Calculations on NaHS [P21/m] with DFT-LDA yield a volume of 15.5 Å3/atom.
With DFT (PBEsol), we obtain for chalcopyrite CuInS₂ [I-42d, No. 122] a Voigt–Reuss–Hill shear modulus of 26.61 GPa, a VRH Young's modulus of 71.48 GPa, a c11 of 96.35 GPa, a c12 of 64.85 GPa, a c13 of 65.87 GPa and a c33 of 97.33 GPa.
With AM05, we obtain for CuGa2PSe2 [I-4m2] (on the lattice of CuGa2AsSe2) (remark: doubtful: the gap is so narrow that the bands may be crossed or inverted) a theoretical VBM–CBM gap of 0.02 eV.
Calculations on Ca₄TeSF₄ [Cmmm, No. 65] (+1.2% uniaxial strain parallel to [010]) with HSE06 hybrid DFT yield a theoretical VBM–CBM gap of 3.25 eV.
Calculations on HfAuSi₂ [P4/nmm, No. 129] with r2SCAN meta-GGA yield an E_f of -0.31 eV per atom.
Calculations on K₃Na₂AuO₂Te [P-4m2, No. 115] ((001) biaxial strain, ε = -1%) with DFT-LDA yield a directionally averaged hole effective mass (harmonic mean) of 1.168 m_e, an E(ε) − E(0) of 1.015 meV per atom and an avg. in-plane stress (+ = tension) of -0.672 GPa.
With HSE06 hybrid DFT, we obtain for LiSeAsS [Cm] (-1% biaxial strain in the (100) plane) a theoretical VBM–CBM gap of 0.83 eV.
Calculations on MnNbCo4 [F-43m] with r2SCAN meta-GGA yield a theoretical VBM–CBM gap of 0.00 eV.